compound & functional & remark & result \\
\hline
isolated Ni atom adsorbed at the B-type ledge of Al(111) (triangular microfacet geometry) & transition-state theory on PBEsol with r2SCAN+rVV10's prefactor & the same calculation in r2SCAN+rVV10 missed its lab check on barriers; the adatom is metastable, as it's lower once it enters or rearranges the surface; the prefactor is assumed, and may be tenfold off; only a scale, as the barrier is under 3 kT & frequency per pathway of exchange descent at the step edge at 25 °C 2.7e+12 s⁻¹; frequency per pathway of exchange descent at the step edge at 100 °C 2.8e+12 s⁻¹; frequency per pathway of exchange descent at the step edge at 250 °C 3e+12 s⁻¹; frequency per pathway of exchange descent at the step edge at 400 °C 3.1e+12 s⁻¹ \\
a single Nb adatom at an A step (with a square microfacet) of Ag(111) & transition-state theory on PBEsol with r2SCAN+rVV10's prefactor & the same calculation in r2SCAN+rVV10 missed its lab check on barriers; the adatom is metastable, as it's lower once it enters or rearranges the surface; the prefactor is assumed, and may be tenfold off; only a scale, as the barrier is under 3 kT & frequency per pathway of exchange descent at the step edge at 25 °C 5.4e+10 s⁻¹; frequency per pathway of exchange descent at the step edge at 100 °C 9.7e+10 s⁻¹; frequency per pathway of exchange descent at the step edge at 250 °C 1.9e+11 s⁻¹; frequency per pathway of exchange descent at the step edge at 400 °C 2.7e+11 s⁻¹ \\
one Rh adatom at the A step of Pd(111), the step with a square microfacet & transition-state theory on PBEsol & the same calculation in r2SCAN+rVV10 missed its lab check on barriers; the adatom is metastable, as it's lower once it enters or rearranges the surface; the prefactor is assumed, and may be tenfold off; only a scale, as the barrier is under 3 kT & frequency per pathway of exchange descent at the step edge at 400 °C 2.1e+11 s⁻¹ \\
one Bi adatom at the A step of Pt(111), the step with a square microfacet & transition-state theory on RPBE with PBEsol's prefactor & the same calculation in r2SCAN+rVV10 missed its lab check on barriers; the prefactor is assumed, and may be tenfold off & frequency per pathway of exchange descent at the step edge at 25 °C 1700 s⁻¹; frequency per pathway of exchange descent at the step edge at 100 °C 110000 s⁻¹; frequency per pathway of exchange descent at the step edge at 250 °C 1.2e+07 s⁻¹; frequency per pathway of exchange descent at the step edge at 400 °C 1.7e+08 s⁻¹ \\
isolated Sn atom adsorbed at the B-type ledge of Zn(0001) (triangular microfacet geometry) & transition-state theory on PBEsol with r2SCAN+rVV10's prefactor & the same calculation in r2SCAN+rVV10 missed its lab check on barriers; the prefactor is assumed, and may be tenfold off & frequency per pathway of exchange descent at the step edge at 25 °C 1.4e+08 s⁻¹; frequency per pathway of exchange descent at the step edge at 100 °C 8.8e+08 s⁻¹; frequency per pathway of exchange descent at the step edge at 250 °C 7.3e+09 s⁻¹; frequency per pathway of exchange descent at the step edge at 400 °C 2.4e+10 s⁻¹ \\
one Pt adatom at the A step of Ir(111), the step with a square microfacet & transition-state theory on PBEsol with r2SCAN+rVV10's prefactor & the same calculation in r2SCAN+rVV10 missed its lab check on barriers; the prefactor is assumed, and may be tenfold off & frequency per pathway of exchange descent at the step edge at 25 °C 0.023 s⁻¹; frequency per pathway of exchange descent at the step edge at 100 °C 14 s⁻¹; frequency per pathway of exchange descent at the step edge at 250 °C 21000 s⁻¹; frequency per pathway of exchange descent at the step edge at 400 °C 1.2e+06 s⁻¹ \\
one Zr adatom at the A step of Ni(111), the step with a square microfacet & transition-state theory on RPBE & the same calculation in r2SCAN+rVV10 missed its lab check on barriers; the prefactor is assumed, and may be tenfold off; only a scale, as the barrier is under 3 kT & frequency per pathway of exchange descent at the step edge at 400 °C 1.9e+11 s⁻¹ \\
one Co adatom at the A step of Ru(0001), the step with a square microfacet & transition-state theory on RPBE with PBEsol's prefactor & the same calculation in r2SCAN+rVV10 missed its lab check on barriers; the prefactor is assumed, and may be tenfold off & frequency per pathway of exchange descent at the step edge at 25 °C 30 s⁻¹; frequency per pathway of exchange descent at the step edge at 100 °C 4900 s⁻¹; frequency per pathway of exchange descent at the step edge at 250 °C 1.7e+06 s⁻¹; frequency per pathway of exchange descent at the step edge at 400 °C 4.3e+07 s⁻¹ \\
one Al adatom at the A step of Re(0001), the step with a square microfacet & transition-state theory on RPBE with r2SCAN+rVV10's prefactor & the same calculation in r2SCAN+rVV10 missed its lab check on barriers; the prefactor is assumed, and may be tenfold off & frequency per pathway of exchange descent at the step edge at 25 °C 62000 s⁻¹; frequency per pathway of exchange descent at the step edge at 100 °C 2.2e+06 s⁻¹; frequency per pathway of exchange descent at the step edge at 250 °C 1.3e+08 s⁻¹; frequency per pathway of exchange descent at the step edge at 400 °C 1.2e+09 s⁻¹ \\
isolated In atom adsorbed at the B-type ledge of Cu(111) (triangular microfacet geometry) & transition-state theory on RPBE with r2SCAN+rVV10's prefactor & the same calculation in r2SCAN+rVV10 missed its lab check on barriers; the prefactor is assumed, and may be tenfold off & frequency per pathway of exchange descent at the step edge at 25 °C 1e+08 s⁻¹; frequency per pathway of exchange descent at the step edge at 100 °C 6.4e+08 s⁻¹; frequency per pathway of exchange descent at the step edge at 250 °C 5.1e+09 s⁻¹; frequency per pathway of exchange descent at the step edge at 400 °C 1.6e+10 s⁻¹ \\
single Ag atom adsorbed at a close-packed step of Au(100) & transition-state theory on PBEsol with r2SCAN+rVV10's prefactor & the same calculation in r2SCAN+rVV10 missed its lab check on barriers; the prefactor is assumed, and may be tenfold off & frequency per pathway of exchange descent at the step edge at 25 °C 15 s⁻¹; frequency per pathway of exchange descent at the step edge at 100 °C 2700 s⁻¹; frequency per pathway of exchange descent at the step edge at 250 °C 1e+06 s⁻¹; frequency per pathway of exchange descent at the step edge at 400 °C 2.8e+07 s⁻¹ \\
single Nb adatom at a close-packed step of fcc Co(100) & transition-state theory on r2SCAN+rVV10 with RPBE's prefactor & this method missed its lab check on barriers; the adatom is metastable, as it's lower once it enters or rearranges the surface; the prefactor is assumed, and may be tenfold off & frequency per pathway of exchange descent at the step edge at 25 °C 50000 s⁻¹; frequency per pathway of exchange descent at the step edge at 100 °C 1.7e+06 s⁻¹; frequency per pathway of exchange descent at the step edge at 250 °C 8.8e+07 s⁻¹; frequency per pathway of exchange descent at the step edge at 400 °C 8e+08 s⁻¹ \\
one adsorbed V atom at a close-packed step edge of V(110) & transition-state theory on r2SCAN+rVV10 with PBEsol's prefactor & this method missed its lab check on barriers; functionals disagree on its spin; the prefactor is assumed, and may be tenfold off & frequency per pathway of exchange descent at the step edge at 25 °C 52000 s⁻¹; frequency per pathway of exchange descent at the step edge at 100 °C 1.8e+06 s⁻¹; frequency per pathway of exchange descent at the step edge at 250 °C 1e+08 s⁻¹; frequency per pathway of exchange descent at the step edge at 400 °C 9.7e+08 s⁻¹ \\
a single Pd adatom at a close-packed step of Nb(110) & transition-state theory on RPBE with PBEsol's prefactor & the same calculation in r2SCAN+rVV10 missed its lab check on barriers; the slab's magnetism may be an artefact; the prefactor is assumed, and may be tenfold off & frequency per pathway of exchange descent at the step edge at 25 °C 0.00077 s⁻¹; frequency per pathway of exchange descent at the step edge at 100 °C 0.91 s⁻¹; frequency per pathway of exchange descent at the step edge at 250 °C 2900 s⁻¹; frequency per pathway of exchange descent at the step edge at 400 °C 250000 s⁻¹ \\
a single Sn adatom at an A step (with a square microfacet) of Ti(0001) & transition-state theory on RPBE with PBEsol's prefactor & the same calculation in r2SCAN+rVV10 missed its lab check on barriers; the prefactor is assumed, and may be tenfold off & frequency per pathway of exchange descent at the step edge at 25 °C 1.7e+07 s⁻¹; frequency per pathway of exchange descent at the step edge at 100 °C 1.7e+08 s⁻¹; frequency per pathway of exchange descent at the step edge at 250 °C 2.4e+09 s⁻¹; frequency per pathway of exchange descent at the step edge at 400 °C 1e+10 s⁻¹ \\
single W atom adsorbed at a close-packed step of Ta(110) & transition-state theory on PBEsol & the same calculation in r2SCAN+rVV10 missed its lab check on barriers; the prefactor is assumed, and may be tenfold off & frequency per pathway of exchange descent at the step edge at 25 °C 2e+07 s⁻¹; frequency per pathway of exchange descent at the step edge at 100 °C 2e+08 s⁻¹; frequency per pathway of exchange descent at the step edge at 250 °C 2.8e+09 s⁻¹; frequency per pathway of exchange descent at the step edge at 400 °C 1.2e+10 s⁻¹ \\
a single Ta adatom at a B step (with a triangular microfacet) of Hf(0001) & transition-state theory on r2SCAN+rVV10 with PBEsol's prefactor & this method missed its lab check on barriers; the adatom is metastable, as it's lower once it enters or rearranges the surface; the slab's magnetism may be an artefact; the prefactor is assumed, and may be tenfold off; only a scale, as the barrier is under 3 kT & frequency per pathway of exchange descent at the step edge at 400 °C 1e+11 s⁻¹ \\